DFT results

formula & system & method & remark & Eb (positive = bound) vs. F_i at 5.7 Å depth in 4H-SiC, EF = E_VBM of 4H-SiC [eV] \\
\hline
F added to a threefold-coordinated C atom (bonded to three Si) near the 4H-SiC(112̄0)–SiO₂ interface & 0.9 Å on the 4H-SiC side of interface 2 & r2SCAN & one site in one model; the site was built around H, so may be tight; a lower structure may be missing; not checked against measurements & 3.38 \\